Relaxed structures from a DFT study of the etch step (*Si)(*SiH)2SiBr + HBr(g) → (*SiH)2SiBr2 + *SiH (HBr breaking the Si-Si back bond) on Si(110), with one H on each top Si atom

They can include metastable forms, forms that only their symmetry keeps from distorting, and reference structures, such as a clean host or a free molecule. Many lattices were held, and may come from another functional. Learned potentials proposed many of the starting structures, and made any amorphous part.

A slab (2 Br, 24 H and 60 Si atoms), relaxed in r2SCAN+rVV10 with the first 24 atoms held:
86
Lattice="11.531 0 0 0 10.8715 0 0 0 27.5" pbc="T T F"
H 0 0.874 6
H 3.844 0.874 6
H 7.687 0.874 6
H 1.922 3.203 6
H 5.766 3.203 6
H 9.609 3.203 6
H 0 6.309 6
H 3.844 6.309 6
H 7.687 6.309 6
H 1.922 8.639 6
H 5.766 8.639 6
H 9.609 8.639 6
Si 0 0 7.214
Si 3.844 0 7.214
Si 7.687 0 7.214
Si 1.922 4.077 7.214
Si 5.766 4.077 7.214
Si 9.609 4.077 7.214
Si 0 5.436 7.214
Si 3.844 5.436 7.214
Si 7.687 5.436 7.214
Si 1.922 9.513 7.214
Si 5.766 9.513 7.214
Si 9.609 9.513 7.214
Si 0 1.362 9.124
Si 3.844 1.359 9.127
Si 7.687 1.36 9.127
Si 1.923 2.716 9.125
Si 5.765 2.718 9.129
Si 9.608 2.716 9.125
Si 0 6.794 9.127
Si 3.844 6.795 9.125
Si 7.686 6.795 9.124
Si 1.922 8.153 9.126
Si 5.765 8.153 9.124
Si 9.609 8.153 9.126
Si 0 0.005 11.042
Si 3.844 0.003 11.047
Si 7.687 0.004 11.048
Si 1.923 4.071 11.045
Si 9.607 4.071 11.045
Si 0 5.425 11.038
Si 3.844 5.431 11.039
Si 7.687 5.431 11.039
Si 1.919 9.518 11.039
Si 5.765 9.519 11.036
Si 9.611 9.518 11.039
Si 5.765 4.073 11.054
Si 3.838 6.806 12.942
Si 7.692 6.806 12.941
Si 1.911 8.149 12.946
Si 9.62 8.149 12.945
Si 5.765 8.157 12.948
Si 0 1.357 12.967
Si 3.839 1.35 12.979
Si 7.691 1.35 12.98
Si 1.923 2.716 12.967
Si 5.765 2.705 12.98
Si 9.608 2.716 12.967
Si 0 6.781 12.952
Si 5.765 4.149 14.84
Si 1.924 4.085 14.875
Si 9.607 4.086 14.875
Si 0 5.425 14.871
Si 3.828 5.455 14.855
Si 7.703 5.454 14.855
Si 1.912 9.496 14.861
Si 5.765 9.523 14.855
Si 9.619 9.495 14.861
Si 0 10.849 14.869
Si 3.825 10.84 14.881
Si 7.705 10.839 14.883
H 5.764 8.606 16.043
H -0.001 0.842 16.087
H 3.791 0.815 16.105
H 7.738 0.813 16.108
H 1.937 3.22 16.092
H 9.595 3.219 16.092
H 0 6.302 16.081
H 3.85 6.322 16.071
H 7.68 6.322 16.071
H 1.904 8.619 16.071
H 9.629 8.618 16.07
Br 5.765 3 16.781
H 5.691 9.47 17.814
Br 5.683 10.421 18.877

A slab (2 Br, 24 H and 60 Si atoms), relaxed in r2SCAN+rVV10 with the first 24 atoms held:
86
Lattice="11.531 0 0 0 10.8715 0 0 0 27.5" pbc="T T F"
H 0 0.874 6
H 3.844 0.874 6
H 7.687 0.874 6
H 1.922 3.203 6
H 5.766 3.203 6
H 9.609 3.203 6
H 0 6.309 6
H 3.844 6.309 6
H 7.687 6.309 6
H 1.922 8.639 6
H 5.766 8.639 6
H 9.609 8.639 6
Si 0 0 7.214
Si 3.844 0 7.214
Si 7.687 0 7.214
Si 1.922 4.077 7.214
Si 5.766 4.077 7.214
Si 9.609 4.077 7.214
Si 0 5.436 7.214
Si 3.844 5.436 7.214
Si 7.687 5.436 7.214
Si 1.922 9.513 7.214
Si 5.766 9.513 7.214
Si 9.609 9.513 7.214
Si 0 1.363 9.123
Si 3.844 1.36 9.127
Si 7.687 1.36 9.128
Si 1.923 2.717 9.125
Si 5.765 2.717 9.129
Si 9.608 2.716 9.125
Si 0.001 6.794 9.125
Si 3.845 6.795 9.125
Si 7.686 6.796 9.123
Si 1.922 8.153 9.126
Si 5.765 8.155 9.125
Si 9.61 8.153 9.124
Si 0 0.008 11.041
Si 3.844 0.006 11.048
Si 7.687 0.005 11.05
Si 1.924 4.072 11.045
Si 9.607 4.071 11.044
Si 0 5.425 11.037
Si 3.844 5.432 11.041
Si 7.686 5.431 11.037
Si 1.92 9.52 11.038
Si 5.766 9.52 11.039
Si 9.612 9.52 11.033
Si 5.765 4.073 11.055
Si 0 6.784 12.949
Si 3.84 6.811 12.94
Si 7.691 6.817 12.931
Si 1.911 8.152 12.945
Si 9.622 8.153 12.939
Si 7.692 1.345 12.987
Si 0.001 1.358 12.968
Si 3.839 1.353 12.98
Si 1.922 2.718 12.968
Si 5.768 2.704 12.983
Si 9.607 2.714 12.966
Si 5.764 8.166 12.956
Si 5.761 4.152 14.839
Si 7.703 5.451 14.833
Si 1.923 4.09 14.875
Si 9.61 4.087 14.872
Si 0 5.431 14.869
Si 3.825 5.461 14.856
Si 1.914 9.498 14.86
Si 5.762 9.515 14.878
Si 9.621 9.493 14.857
Si -0.001 10.849 14.868
Si 3.828 10.84 14.88
Si 7.703 10.831 14.891
H 3.783 0.82 16.101
H 7.749 0.813 16.11
H 11.528 0.842 16.086
H 1.935 3.227 16.094
H 9.587 3.228 16.093
H 3.854 6.321 16.076
H 7.681 6.322 16.054
H 11.525 6.31 16.078
H 1.907 8.617 16.067
H 5.745 8.615 16.069
H 9.643 8.601 16.055
Br 5.776 3.033 16.799
H 7.618 7.431 17.532
Br 7.668 8.249 18.702

A slab (2 Br, 24 H and 60 Si atoms), relaxed in r2SCAN+rVV10 with the first 24 atoms held:
86
Lattice="11.531 0 0 0 10.8715 0 0 0 27.5" pbc="T T F"
H 0 0.874 6
H 3.844 0.874 6
H 7.687 0.874 6
H 1.922 3.203 6
H 5.766 3.203 6
H 9.609 3.203 6
H 0 6.309 6
H 3.844 6.309 6
H 7.687 6.309 6
H 1.922 8.639 6
H 5.766 8.639 6
H 9.609 8.639 6
Si 0 0 7.214
Si 3.844 0 7.214
Si 7.687 0 7.214
Si 1.922 4.077 7.214
Si 5.766 4.077 7.214
Si 9.609 4.077 7.214
Si 0 5.436 7.214
Si 3.844 5.436 7.214
Si 7.687 5.436 7.214
Si 1.922 9.513 7.214
Si 5.766 9.513 7.214
Si 9.609 9.513 7.214
Si 0 1.363 9.123
Si 3.844 1.359 9.127
Si 7.687 1.359 9.128
Si 1.923 2.717 9.125
Si 5.765 2.717 9.129
Si 9.608 2.716 9.124
Si 0 6.794 9.125
Si 3.844 6.794 9.125
Si 7.685 6.795 9.124
Si 1.922 8.153 9.125
Si 5.765 8.154 9.125
Si 9.609 8.153 9.124
Si 0 0.007 11.04
Si 3.843 0.005 11.048
Si 7.687 0.005 11.049
Si 1.923 4.071 11.045
Si 9.607 4.072 11.043
Si 0 5.425 11.037
Si 3.843 5.432 11.041
Si 7.686 5.431 11.037
Si 1.919 9.519 11.037
Si 5.765 9.519 11.039
Si 9.611 9.52 11.034
Si 5.764 4.073 11.055
Si -0.001 6.783 12.949
Si 3.84 6.811 12.941
Si 7.69 6.816 12.932
Si 1.911 8.151 12.944
Si 9.621 8.153 12.94
Si 7.692 1.346 12.984
Si 0 1.358 12.967
Si 3.838 1.351 12.981
Si 1.922 2.718 12.969
Si 5.766 2.702 12.98
Si 9.607 2.714 12.965
Si 5.763 8.166 12.956
Si 5.759 4.15 14.836
Si 7.701 5.448 14.833
Si 1.922 4.091 14.876
Si 9.609 4.086 14.871
Si 11.529 5.431 14.87
Si 3.825 5.461 14.856
Si 1.912 9.498 14.858
Si 5.763 9.514 14.879
Si 9.618 9.494 14.857
Si 3.828 10.837 14.88
Si 7.702 10.833 14.887
Si 11.529 10.848 14.867
H 3.781 0.817 16.102
H 7.748 0.813 16.108
H 11.528 0.842 16.085
H 1.935 3.228 16.095
H 9.587 3.225 16.091
H 3.857 6.321 16.077
H 7.674 6.319 16.054
H 11.522 6.31 16.078
H 1.904 8.617 16.065
H 5.755 8.616 16.072
H 9.635 8.606 16.059
Br 5.771 3.025 16.792
H 7.55 7.291 17.612
Br 7.679 8.147 18.748

A slab (2 Br, 24 H and 60 Si atoms), relaxed in r2SCAN+rVV10 with the first 24 atoms held:
86
Lattice="11.531 0 0 0 10.8715 0 0 0 27.5" pbc="T T F"
H 0 0.874 6
H 3.844 0.874 6
H 7.687 0.874 6
H 1.922 3.203 6
H 5.766 3.203 6
H 9.609 3.203 6
H 0 6.309 6
H 3.844 6.309 6
H 7.687 6.309 6
H 1.922 8.639 6
H 5.766 8.639 6
H 9.609 8.639 6
Si 0 0 7.214
Si 3.844 0 7.214
Si 7.687 0 7.214
Si 1.922 4.077 7.214
Si 5.766 4.077 7.214
Si 9.609 4.077 7.214
Si 0 5.436 7.214
Si 3.844 5.436 7.214
Si 7.687 5.436 7.214
Si 1.922 9.513 7.214
Si 5.766 9.513 7.214
Si 9.609 9.513 7.214
Si 0 1.362 9.123
Si 3.844 1.359 9.127
Si 7.687 1.359 9.128
Si 1.923 2.717 9.124
Si 5.766 2.716 9.128
Si 9.608 2.716 9.124
Si 0 6.795 9.125
Si 3.844 6.795 9.124
Si 7.685 6.796 9.123
Si 1.922 8.153 9.125
Si 5.765 8.155 9.126
Si 9.609 8.153 9.125
Si 0 0.006 11.039
Si 3.844 0.004 11.049
Si 7.687 0.004 11.049
Si 1.923 4.072 11.043
Si 9.608 4.072 11.042
Si 0 5.426 11.036
Si 3.843 5.432 11.038
Si 7.687 5.431 11.036
Si 1.92 9.519 11.037
Si 5.765 9.518 11.043
Si 9.612 9.519 11.036
Si 5.765 4.074 11.052
Si 0 6.782 12.949
Si 3.841 6.811 12.937
Si 7.691 6.811 12.934
Si 9.621 8.15 12.941
Si 1.911 8.15 12.942
Si 0 1.356 12.965
Si 3.839 1.351 12.981
Si 7.694 1.352 12.98
Si 1.922 2.716 12.965
Si 5.766 2.705 12.979
Si 9.61 2.716 12.964
Si 5.766 8.164 12.961
Si 5.766 4.169 14.822
Si 7.711 5.464 14.849
Si 1.922 4.087 14.87
Si 9.607 4.087 14.87
Si -0.001 5.428 14.868
Si 3.819 5.462 14.853
Si 1.914 9.495 14.858
Si 5.767 9.512 14.885
Si 9.618 9.496 14.857
Si 0.001 10.847 14.865
Si 3.831 10.835 14.88
Si 7.703 10.836 14.879
H 0 0.841 16.083
H 3.78 0.816 16.101
H 7.753 0.815 16.101
H 1.938 3.224 16.089
H 9.589 3.225 16.089
H -0.001 6.306 16.076
H 3.844 6.324 16.071
H 7.689 6.327 16.066
H 1.906 8.615 16.065
H 5.768 8.621 16.085
H 9.625 8.616 16.065
Br 5.769 3.018 16.789
H 5.808 5.166 18.095
Br 5.832 6.449 18.737

A slab (2 Br, 24 H and 60 Si atoms), relaxed in r2SCAN+rVV10 with the first 24 atoms held:
86
Lattice="11.531 0 0 0 10.8715 0 0 0 27.5" pbc="T T F"
H 0 0.874 6
H 3.844 0.874 6
H 7.687 0.874 6
H 1.922 3.203 6
H 5.766 3.203 6
H 9.609 3.203 6
H 0 6.309 6
H 3.844 6.309 6
H 7.687 6.309 6
H 1.922 8.639 6
H 5.766 8.639 6
H 9.609 8.639 6
Si 0 0 7.214
Si 3.844 0 7.214
Si 7.687 0 7.214
Si 1.922 4.077 7.214
Si 5.766 4.077 7.214
Si 9.609 4.077 7.214
Si 0 5.436 7.214
Si 3.844 5.436 7.214
Si 7.687 5.436 7.214
Si 1.922 9.513 7.214
Si 5.766 9.513 7.214
Si 9.609 9.513 7.214
Si 0 1.36 9.126
Si 3.84 1.356 9.126
Si 7.691 1.356 9.126
Si 1.922 2.719 9.128
Si 5.766 2.706 9.105
Si 9.609 2.718 9.128
Si 0 6.795 9.127
Si 3.842 6.798 9.131
Si 7.689 6.798 9.131
Si 1.92 8.156 9.128
Si 5.765 8.153 9.124
Si 9.612 8.156 9.127
Si 1.925 4.081 11.044
Si 5.765 4.076 10.998
Si 9.606 4.081 11.043
Si 0 5.433 11.044
Si 3.848 5.434 11.049
Si 7.683 5.434 11.049
Si 1.917 9.512 11.048
Si 5.766 9.514 11.038
Si 9.615 9.511 11.048
Si 3.842 10.868 11.045
Si 7.69 10.867 11.044
Si 0 0.01 11.051
Si 5.766 2.69 12.876
Si 0 1.387 12.964
Si 3.839 1.353 12.966
Si 7.693 1.353 12.964
Si 1.937 2.729 12.965
Si 9.595 2.729 12.964
Si -0.001 6.773 12.971
Si 3.859 6.795 12.969
Si 7.671 6.794 12.97
Si 1.918 8.138 12.959
Si 9.612 8.138 12.959
Si 5.765 8.171 12.963
H 5.766 3.64 14.031
Si 0 0.005 14.852
Si 1.953 4.07 14.892
Si 9.576 4.07 14.891
Si 11.53 5.392 14.878
Si 1.907 9.52 14.855
Si 5.766 9.535 14.873
Si 9.623 9.521 14.855
Si 3.83 10.853 14.873
Si 7.701 10.855 14.871
Si 3.707 5.641 15.02
Si 7.821 5.64 15.021
H 3.189 6.682 15.958
H 8.339 6.681 15.959
H 3.784 0.836 16.093
H 7.744 0.837 16.092
H -0.001 0.858 16.079
H 1.95 3.193 16.1
H 9.579 3.191 16.099
Si 5.763 5.085 16.079
H 11.53 6.269 16.087
H 5.768 8.648 16.073
H 1.876 8.682 16.09
H 9.654 8.684 16.09
Br 5.762 2.977 16.837
Br 5.762 6.323 17.954
